Calculated properties

G0W0@ωB97X-D3(BJ)//ωB97X-D3(BJ) run on gaseous SbH2(SMe), name: dihydrido(methanethiolato)antimony (remark: not checked against measurements) finished: binding energy of occupied level 8, counted from the highest, with levels of like energy grouped = 20.6 eV, binding energy of occupied level 9, counted from the highest, with levels of like energy grouped = 24.2 eV
r2SCAN+rVV10 run on MFM capacitor at V = 0 (film: Pca21 HfO2 (111), both electrodes: Ru (0001)), 6 cation planes thick, hcp Ru strained to fit the film, abrupt single-domain model, polarization counted from cubic fluorite, with 1/2 H added for each outermost cation at its top interface, polarized toward the top interface (remark: not checked against measurements) finished: change in electron barrier height at the top interface relative to the stoichiometric interface = -0.10 eV
HSE run on HfO2 [Pca21], C on O's site next to La on Hf's site, in its lowest form at each charge (remark: the supercell may bias an open shell's anisotropy; not checked against measurements) finished: (0/-1) charge transition level above the VBM at -1.5% hydrostatic volume change = 3.265 eV, (0/-1) charge transition level above the VBM at +1.5% hydrostatic volume change = 3.280 eV, (0/-1) charge transition level above the VBM at -2% biaxial strain in the (001) plane = 3.175 eV, thermodynamic transition level ε(0/-1) relative to the valence band maximum, uniaxial stress along [100] giving -1% strain = 3.231 eV
r²SCAN run on Si dangling bond (backed by three C) with N in place of the Si near the interface of SiO2 on the polar faces of 4H-SiC (model 2), 0.8 Å deep in 4H-SiC, interface 1, Si-face (0001) 4H-SiC/SiO2 (remark: one site in one model; not checked against measurements) finished: passivation reaction energy (negative if exothermic) exchanging atoms with N2 molecules and Si (Fermi level at mid-gap of 4H-SiC) = 2.82 eV
harmonic transition-state theory on rev-vdW-DF2 run on reaction NiCp(NO)* → Ni(cyclo[CCHCHCHCH])(NO)* + H* on Si-terminated NiSi2(111) precovered with 5.2 CH3 per nm², periodic surface cell of 1.15 square nanometres (remark: this method missed its lab check on clean surfaces' barriers; may be too fast, as any rise to the separated fragments isn't counted) finished: log10 k_fwd (s⁻¹) at 200 °C = 0.6, log10 k_fwd (s⁻¹) at 300 °C = 3.1, log10 k_fwd (s⁻¹) at 400 °C = 4.9, log10 of the reactive uptake coefficient at 300 °C, excluding site blocking by the layer = -6.1
r2SCAN+rVV10 run on otherwise bare GaN(10-10), reaction Ga(CH3)3(g) + NH2* → NH(Ga(CH3)2)* + CH4(g) (exchange with a surface group; the two bonds swap partners) at a surface Ga atom, H adsorbed on a neighbouring N atom, 1.32 nm² slab cell finished: length of the newly formed Ga-N bond in the product = 1.92 angstrom
r²SCAN run on amorphous gallium zinc oxide with an atomic Ga:Zn ratio of 1:2, O atom (bonded to 4 Zn; 3.84 Å from the defect) at an O vacancy with one H 3.8 Å away (charge -1; as H on metal; the missing O was bonded to 2 Ga and 1 Zn; the metals nearest to the vacant site are Zn at 1.7 Å, Ga at 1.8 Å, Zn at 2.1 Å, Zn at 2.4 Å and Zn at 2.8 Å) (remark: such values missed their lab check; a learned potential made the glass; metals trap two of the electrons, and in HSE06 such forms are almost never as stable as charge +1) finished: C_Q (e²qQ/h) of ¹⁷O = -1.93 MHz, EFG asymmetry parameter η = 0.19
DD-r2SCAN run on wurtzite ZnO [P63mc], Ag on Zn's site next to a vacancy of O, net spin 1 μB at charge 0 and 0 μB at charge -1 (remark: one charge is never the lowest (negative U); such values missed their lab check) finished: photon energy of vertical emission on electron capture at charge 0, if radiative = 0.36 eV, vertical optical transition energy for electron ionization at q = -1 = 2.06 eV, vertical photoluminescence energy for hole capture at charge -1 = 1.29 eV, vertical excitation energy from the VBM to the defect level, initial charge state 0 = 2.99 eV